First-principles data

Pd1 Si1 Ti1 (P6̄2m) by MACE-MPA-0 (machine-learned potential) => bulk elastic modulus 151 GPa